With HSE06 hybrid DFT, we obtain for wurtzite GaN with 41.7% Y on the cation sublattice (zero stress, one Ga₂₈Y₂₀N₄₈ special quasirandom structure (SQS), single-domain) (remark: not checked against measurements) a piezoelectric tensor component e33 of 2.03 C/m2, a piezoelectric tensor component e31 of -0.63 C/m2, a piezoelectric tensor component e15 of -0.33 C/m2 and an e31,f piezoelectric coefficient of a substrate-clamped film of -1.90 C/m2.
Calculations on Pb-doped polar orthorhombic Hf₀.₅Zr₀.₅O₂ (Pca2₁) with Pb on 6.25% of cation sites and charge-compensating vacancies on 3.12% of O sites (fully relaxed (zero stress), one Hf₁₅Zr₁₅Pb₂O₆₂ SQS realization, single ferroelectric domain, Voigt axes 1 ∥ long lattice vector and 3 ∥ P counted from fluorite) with r2SCAN+rVV10 (remark: not checked against measurements) yield a piezoelectric tensor component e33 of -1.36 C/m2, a piezoelectric tensor component e31 of -1.61 C/m2, a piezoelectric tensor component e32 of -1.79 C/m2, a piezoelectric tensor component e15 of -0.23 C/m2 and a piezoelectric tensor component e24 of 0.61 C/m2.
Calculations on wurtzite Al0.75Sc0.25N with Ca on 2.08% of the cation sites and Hf on 2.08% of the cation sites (stress-free, one quasi-random Al34Sc12HfCaN48 cell, single domain) with DFT (PBEsol) (remark: not checked against measurements) yield a piezoelectric tensor component e33 of 2.36 C/m2, a piezoelectric tensor component e31 of -0.72 C/m2, a piezoelectric tensor component e15 of -0.30 C/m2 and an e31,f piezoelectric coefficient of a substrate-clamped film of -2.11 C/m2.
Calculations on wurtzite ZnO with 41.7% Be on the cation sublattice (zero stress, one Zn₂₈Be₂₀O₄₈ special quasirandom structure (SQS), single-domain) with r2SCAN+rVV10 (remark: not checked against measurements) yield a piezoelectric tensor component e33 of 0.86 C/m2, a piezoelectric tensor component e31 of -0.53 C/m2, a piezoelectric tensor component e15 of -0.36 C/m2 and an e31,f piezoelectric coefficient of a substrate-clamped film of -0.90 C/m2.
With r2SCAN meta-GGA, we obtain for polar orthorhombic (Pca21) ZrO2 with La on 6.25% of the cation sites and compensating vacancies on 1.56% of the O sites ((111) film at -2% biaxial strain, one quasi-random Zr30La2O63 cell, single domain, axis 1 the long one and 3 along the polarization as counted from fluorite) (remark: not checked against measurements) a piezoelectric tensor component e33 of -1.55 C/m2, a piezoelectric tensor component e31 of -1.23 C/m2, a piezoelectric tensor component e32 of -1.97 C/m2, a piezoelectric tensor component e15 of -0.11 C/m2 and a piezoelectric tensor component e24 of 0.74 C/m2.
With r2SCAN+rVV10, we obtain for Zn₀.₆₇Mg₀.₃₃O (wurtzite), Sn content 4.17% of cation sites, compensating cation vacancies 4.17% of cation sites (zero stress, one Zn₂₈Mg₁₆Sn₂O₄₈ special quasirandom structure (SQS), single-domain) (remark: not checked against measurements; functionals disagree widely) a piezoelectric tensor component e33 of 2.15 C/m2.
Calculations on wz-AlN:Ca,Ti with 16.7% Ca and 16.7% Ti as percentages of all cation sites ((0001) film, 0% biaxial strain, one Al₃₂Ca₈Ti₈N₄₈ SQS, single-domain) with r2SCAN+rVV10 (remark: not checked against measurements) yield a piezoelectric tensor component e33 of 1.49 C/m2, a piezoelectric tensor component e31 of -0.59 C/m2, a piezoelectric tensor component e15 of -0.29 C/m2 and an e31,f piezoelectric coefficient of a substrate-clamped film of -1.29 C/m2.
Calculations on polar orthorhombic ZrO₂ whose cation sites are 3.12% Al and 3.12% Ga, with 1.56% of the O sites vacant to compensate (fully relaxed (zero stress), one Zr₃₀AlGaO₆₃ SQS realization, single ferroelectric domain, Voigt axes 1 ∥ long lattice vector and 3 ∥ P counted from fluorite) with r2SCAN meta-GGA (remark: not checked against measurements; functionals disagree widely) yield a piezoelectric tensor component e33 of -1.18 C/m2.
Calculations on wz-GaN:Ca,Zr with 8.33% Ca and 8.33% Zr as percentages of all cation sites (zero stress, one Ga₄₀Ca₄Zr₄N₄₈ special quasirandom structure (SQS), single-domain) with DFT-LDA (remark: not checked against measurements) yield a piezoelectric tensor component e33 of 1.20 C/m2, a piezoelectric tensor component e31 of -0.51 C/m2, a piezoelectric tensor component e15 of -0.35 C/m2 and an e31,f piezoelectric coefficient of a substrate-clamped film of -0.97 C/m2.
Calculations on wurtzite AlN with 16.7% Ga on the cation sublattice (zero stress, one Al₄₀Ga₈N₄₈ special quasirandom structure (SQS), single-domain) with HSE06 hybrid DFT (remark: not checked against measurements) yield a piezoelectric tensor component e33 of 1.36 C/m2, a piezoelectric tensor component e31 of -0.57 C/m2, a piezoelectric tensor component e15 of -0.33 C/m2 and an e31,f piezoelectric coefficient of a substrate-clamped film of -0.93 C/m2.
With HSE06 hybrid DFT, we obtain for polar orthorhombic (Pca2_1) HfO₂, Sn on 3.12% of cation sites, uncompensated O vacancies on 3.12% of O sites (fully relaxed (zero stress), one Hf₃₁SnO₆₂ SQS realization, single ferroelectric domain, Voigt axes 1 ∥ long lattice vector and 3 ∥ P counted from fluorite) (remark: not checked against measurements) a piezoelectric tensor component e33 of -1.21 C/m2, a piezoelectric tensor component e31 of -1.94 C/m2, a piezoelectric tensor component e32 of -1.57 C/m2, a piezoelectric tensor component e15 of -0.33 C/m2 and a piezoelectric tensor component e24 of 0.49 C/m2.
With r2SCAN+rVV10, we obtain for wurtzite GaN with La on 4.17% of the cation sites (stress-free, one quasi-random Ga46La2N48 cell, single domain) (remark: not checked against measurements) a piezoelectric tensor component e33 of 0.85 C/m2, a piezoelectric tensor component e31 of -0.46 C/m2, a piezoelectric tensor component e15 of -0.37 C/m2 and an e31,f piezoelectric coefficient of a substrate-clamped film of -0.69 C/m2.